At the RPBE//r2SCAN+rVV10 level, the reaction H* + H* → H2(g) (recombinative desorption) at an adatom and the nearest rest atom (Si-H and Si-H) on otherwise clean Si(111)-2×2 with adatoms (1.54 nm² cell) (remark: not checked against measurements) shows a reaction energy (to the separated products) of 1.38 eV, a reaction energy (to the adsorbed products, before desorption) of 1.38 eV and a desorption energy of the gaseous product of 0.00 eV.

At the RPBE//rev-vdW-DF2 level, the reaction Mo((CH3)3CN)2* → Mo((CH3)3CN)* + (CH3)3CN* on Si-terminated Mo3Si(110) (remark: this method puts whole depositions too far uphill) shows a reaction energy (each species adsorbed separately) of 0.54 eV.

At the rev-vdW-DF2 on r2SCAN+rVV10 geometries level, the reaction Si-O + HF → Si-F + H-O of one molecule with one Si-O bond in organosilicate glass (SiCOH) with CH2 as a quarter of its bridges (modelled as Si32C16O48H32) (at one 1.63 Å bond picked as typical, with the attacked Si bonded to 4 O, and the leaving O to 2 Si at an angle of 128° to the bond) (remark: the same calculation in r2SCAN+rVV10 missed its lab check on reaction energies; the glass is a bond-switching model) shows a reaction energy (from the free gas and the empty glass, negative if favourable) of 0.40 eV.

At the rev-vdW-DF2 on r2SCAN+rVV10 geometries level, the reaction Si-Si + NH3 → Si-NH2 + H-Si of one molecule with one Si-Si bond in amorphous SiO_x (x = 1.5) in a supercell of composition Si$_{44}$O$_{66}$ (at one 2.33 Å bond picked as typical, with the attacked Si bonded to 3 O and 1 Si, and the leaving Si to 1 O and 3 Si at angles of 104°, 108° and 114° to the bond) (remark: the same calculation in r2SCAN+rVV10 missed its lab check on reaction energies; the glass is a bond-switching model) shows a reaction energy (from the free gas and the empty glass, negative if favourable) of 0.26 eV.

At the RPBE//rev-vdW-DF2 level, the reaction Ti(N(CH3)2)2Cl2* → Ti(CH3NCH2)(N(CH3)2)Cl2* + H* on N/Ti-terminated TiN(100) (remark: this method puts whole depositions too far uphill) shows a reaction energy (each species adsorbed separately) of 0.81 eV.

At the optB88-vdW//rev-vdW-DF2 level, the decomposition of adsorbed CH$_{3}$C to adsorbed CH$_{2}$C and adsorbed H on the silicon-terminated (10$\bar{1}$1) face of hexagonal MoSi$_{2}$ (remark: not checked against measurements) shows a reaction energy (each species adsorbed separately) of -0.18 eV.

According to optB88-vdW//rev-vdW-DF2, *CCCCC → *CCC + *C2 on the Si-terminated (111) facet of NiSi$_{2}$ (remark: not checked against measurements) has a reaction energy (each species adsorbed separately) of 0.52 eV.

At the r2SCAN+rVV10//rev-vdW-DF2 level, the reaction Ru(C2H5)Cp(CO)2* → Ru(C2H4)Cp(CO)2* + H* on Ru(10-11) (remark: this method puts whole depositions too far uphill; a ligand is bound by another atom than usual) shows a reaction energy (each species adsorbed separately) of -2.06 eV.

At the optB88-vdW//r2SCAN+rVV10 level, the reaction O-H* + MoCl5 → O-MoCl4* + HCl at a full inhibitor layer of pivalic acid (bound by tBuCOOH + OH* → C5H9O2* + H2O; 3.6 per nm²), less one molecule per cell, on OH-terminated amorphous Al$_{2}$O$_{3}$ (7.2 OH nm⁻²) (1.11 nm² cell) (remark: not checked against measurements; one patch of a glass that a learned potential made; the slab has a lower form) shows a reaction energy (from the separated reactants to the separated products) of 0.06 eV.

According to optB88-vdW//rev-vdW-DF2, the reaction cyclo[CH(SiH2)CHCHCHCH]* → cyclo[CH(SiH)CHCHCHCH]* + H* on Co/Si-terminated CoSi2(110) (remark: not checked against measurements) has a reaction energy (each species adsorbed separately) of 0.25 eV.

According to rev-vdW-DF2, the decomposition of surface-bound MoO$_{2}$Br to surface-bound MoOBr and oxygen adatom on Mo(321) (remark: this method puts whole depositions too far uphill) has a reaction energy (each species adsorbed separately) of -0.38 eV.

At the r2SCAN+rVV10 level, the reaction [C4H10O3P]* + Mo(cht)(CO)3 → [C4H10O3P]Mo(cht)(CO)2* + CO (Mo(cht)(CO)3 = tricarbonyl(cycloheptatriene)molybdenum) at a full inhibitor layer of butylphosphonic acid (bound by BuPO3H2 + OH* → PC4H10O3* + H2O; 3.4 per nm²), less one molecule per cell, on amorphous SiO2 with 4.1 OH per nm² (1.45 nm² cell) (remark: not checked against measurements; one patch of a glass that a learned potential made; the separated products may be too high; the slab has a lower form) shows a reaction energy (from the separated reactants to the separated products) of 0.52 eV.

According to optB88-vdW//rev-vdW-DF2, the reaction PF2* → PF* + F* on Rh(111) (remark: not checked against measurements) has a reaction energy (each species adsorbed separately) of 0.39 eV.

According to optB88-vdW//rev-vdW-DF2, the reaction BHF* → BF* + H* on W(110) (remark: not checked against measurements) has a reaction energy (each species adsorbed separately) of -0.27 eV.

According to r2SCAN+rVV10//rev-vdW-DF2, the reaction Mo(N(CH3)2)4(NH)* → Mo(N(CH3)2)3(NH)* + N(CH3)2* on Mo/N-terminated β-Mo2N(001) (remark: this method puts whole depositions too far uphill) has a reaction energy (each species adsorbed separately) of -0.93 eV.

According to r2SCAN+rVV10, the reaction SiH2Cl* + H* → SiH2* + HCl(g) (elimination from an adsorbed fragment; the group's Cl leaves with the other site's H) at the two atoms of one dimer (Ge-SiH2Cl and Ge-H) on otherwise H-passivated Si(001)-2×1 surface (2.36 nm² cell) (remark: not checked against measurements) has a reaction energy (to the separated products, at the best site found) of 1.98 eV.

At the optB88-vdW//rev-vdW-DF2 level, chlorine loss from adsorbed CH$_{3}$Cl (CH$_{3}$Cl* → CH$_{3}$* + Cl*) on the Ni/Si-terminated NiSi(010) slab with bulk axes b < a < c (remark: not checked against measurements) shows a reaction energy (each species adsorbed separately) of -2.04 eV.

At the RPBE//rev-vdW-DF2 level, CH$_{3}$CH(ads) → CH$_{3}$C(ads) + H(ads) on Al-terminated γ-TiAl(110) (remark: not checked against measurements) shows a reaction energy (each species adsorbed separately) of -0.31 eV.

At the optB88-vdW//r2SCAN+rVV10 level, the reaction O-[C3H9Si]* + Ru(EtCp)2 → O-Ru(EtCp)* + [C3H9Si]EtCp (Ru(EtCp)2 = bis(ethylcyclopentadienyl)ruthenium) at a full inhibitor layer of (dimethylamino)trimethylsilane (bound by SiMe3(NMe2) + H* → SiC3H9* + C2H7N; 2.5 per nm²), less one molecule per cell, on OH-terminated amorphous HfO$_{2}$ (6.7 OH nm⁻²) (1.19 nm² cell) (remark: not checked against measurements; one patch of a glass that a learned potential made) shows a reaction energy (from the separated reactants to the adsorbed products) of 2.42 eV and a reaction energy (from the separated reactants to the separated products) of 3.09 eV.

According to optB88-vdW//rev-vdW-DF2, the reaction CH3N(C)CH2CH* → CH3N(C)CH2C* + H* on Al/Co-terminated CoAl(110) (remark: not checked against measurements; the program warned about an electronic state) has a reaction energy (each species adsorbed separately) of -0.65 eV.

According to optB88-vdW//rev-vdW-DF2, the reaction Ti(Cp)* → Ti(cyclo[CCHCHCHCH])* + H* on Si/Ti-terminated C54-TiSi2(131) (axes a < b < c) (remark: this method puts whole depositions too far uphill) has a reaction energy (each species adsorbed separately) of 0.41 eV.

According to RPBE//rev-vdW-DF2, the reaction CH2CCH* → CH2C* + CH* on Cu(111) (remark: not checked against measurements) has a reaction energy (each species adsorbed separately) of 1.26 eV.

At the RPBE//rev-vdW-DF2 level, adsorbed Si$_{3}$H$_{8}$ + adsorbed Cl → adsorbed SiH$_{3}$SiH$_{2}$SiH$_{2}$ + adsorbed HCl on Si-terminated TaSi$_{2}$(10$\bar{1}$2) (remark: not checked against measurements) shows a reaction energy (each species adsorbed separately) of 0.43 eV.

At the RPBE//rev-vdW-DF2 level, the bond-breaking step that turns adsorbed CCHCHCHC into adsorbed CCHCHCC plus hydrogen adatom on Al/Ir-terminated IrAl(110) (remark: not checked against measurements) shows a reaction energy (each species adsorbed separately) of 0.85 eV.